Simulation summary

- bare tetragonal SrTiO3(001), TiO2-ended, ordered monolayer of the phosphonic acid C18H39O3P (R-PO(OH)2 → RPO3H* + H*, R = octadecyl, H* on a surface anion): BEEF-vdW on rev-vdW-DF2 geometries (remark: this kind of calculation missed its lab check) SAM packing density with the lowest energy per adsorbate (2.2 vs 3.3 vs 4.95) 3.30 molecules/nm²
- bare AlN(10-10), ordered monolayer of the carboxylic acid C13H23F3O2 (R-COOH → RCOO* + H*, R = 12,12,12-trifluorododecyl, H* on a surface anion): optB88-vdW on rev-vdW-DF2 geometries (remark: this kind of calculation missed its lab check) SAM packing density with the lowest energy per adsorbate (2.59 vs 3.24 vs 4.32) 3.24 molecules/nm²
- bare Ru(0001) substrate, ordered monolayer of the carboxylic acid C7H5F9O2 (R-COOH → RCOO* + ½ H2, R = 1H,1H,2H,2H-perfluorohexyl): r²SCAN+rVV10 on rev-vdW-DF2 geometries (remark: this kind of calculation missed its lab check) SAM packing density with the lowest energy per adsorbate (2.27 vs 2.65 vs 3.17) 3.17 molecules/nm²
- bare hexagonal La$_2$O$_3$(0001), ordered monolayer of the carboxylic acid C9H18O2 (R-COOH → RCOO* + H*, R = octyl, H* on a surface anion): BEEF-vdW on rev-vdW-DF2 geometries (remark: this kind of calculation missed its lab check; at one density or more, includes a rearrangement of the surface) SAM packing density with the lowest energy per adsorbate (2.99 vs 3.74 vs 4.99) 2.99 molecules/nm²
- bare Ta(110) substrate, ordered monolayer of the thiol C11H25NS (R-SH → RS* + ½ H2, R = 11-aminoundecyl): rev-vdW-DF2 (remark: this kind of calculation missed its lab check) SAM packing density with the lowest energy per adsorbate (3.72 vs 4.35 vs 5.21) 3.72 molecules/nm²
- clean rutile SnO$_2$(110) slab, ordered monolayer of the phosphonic acid C11H25O3P (R-PO(OH)2 → RPO3H* + H*, R = undecyl, H* on a surface anion): optB88-vdW on rev-vdW-DF2 geometries (remark: this kind of calculation missed its lab check; sensitive to the slab's thickness; at one density or more, not every molecule is bonded to the surface; at one density or more, a proton has passed between the heads, so the equation gives their average form; at one density or more, protons moved, so the layer isn't quite the equation's product) SAM packing density with the lowest energy per adsorbate (2.33 vs 3.11 vs 4.66) 2.33 molecules/nm²
- bare MgO(100), ordered monolayer of the thiol C6H6S (R-SH → RS* + H*, R = phenyl, H* on a surface anion): rev-vdW-DF2 (remark: this kind of calculation missed its lab check; at one density or more, protons moved, so the layer isn't quite the equation's product) SAM packing density with the lowest energy per adsorbate (3.25 vs 3.79 vs 4.55) 3.25 molecules/nm²
- bare TiN(100), ordered monolayer of the alkyne C12H5F17 (R-C≡CH → RCC* + ½ H2, R = 1H,1H,2H,2H-perfluorodecyl): rev-vdW-DF2 (remark: this kind of calculation missed its lab check) SAM packing density with the lowest energy per adsorbate (2.8 vs 3.2 vs 3.74) 2.80 molecules/nm²
- pristine m-WO$_3$(001), ordered monolayer of the carboxylic acid C12H25NO2 (R-COOH → RCOO* + H*, R = 11-aminoundecyl, H* on a surface anion): r²SCAN+rVV10 on rev-vdW-DF2 geometries (remark: this kind of calculation missed its lab check; at one density or more, protons moved, so the layer isn't quite the equation's product) surface coverage giving the lowest energy per molecule, out of 1.84 and 3.69 3.69 molecules/nm²
- bare Re(0001) substrate, ordered monolayer of the phosphonic acid C10H6F17O3P (R-PO(OH)2 → RPO3H* + ½ H2, R = 1H,1H,2H,2H-perfluorodecyl): optB88-vdW on rev-vdW-DF2 geometries (remark: this kind of calculation missed its lab check) SAM packing density with the lowest energy per adsorbate (2.54 vs 3.05 vs 3.81) 3.81 molecules/nm²
- bare Nb(110) substrate, ordered monolayer of the carboxylic acid C9H18O2 (R-COOH → RCOO* + ½ H2, R = octyl): BEEF-vdW on rev-vdW-DF2 geometries (remark: this kind of calculation missed its lab check; at one density or more, a carboxylate has bent over, and binds through its carbon too) SAM packing density with the lowest energy per adsorbate (3.72 vs 4.34 vs 5.21) 3.72 molecules/nm²
- bare (110)-oriented NiAl surface, ordered monolayer of the sulfonic acid C4H10O3S (R-SO3H → RSO3* + ½ H2, R = butyl): BEEF-vdW on rev-vdW-DF2 geometries (remark: this kind of calculation missed its lab check) surface coverage giving the lowest energy per molecule, out of 3.46 and 4.33 3.46 molecules/nm²
- pristine m-ZrO$_2$($\bar{1}$11), ordered monolayer of the thiol C6HF5S (R-SH → RS* + H*, R = pentafluorophenyl, H* on a surface anion): rev-vdW-DF2 (remark: this kind of calculation missed its lab check) surface coverage giving the lowest energy per molecule, out of 2.25 and 3.38 2.25 molecules/nm²
- bare W(110) substrate, ordered monolayer of the phosphonic acid C11H26NO3P (R-PO(OH)2 → RPO3H* + ½ H2, R = 11-aminoundecyl): BEEF-vdW on rev-vdW-DF2 geometries (remark: this kind of calculation missed its lab check) SAM packing density with the lowest energy per adsorbate (3.54 vs 4.04 vs 4.72) 4.72 molecules/nm²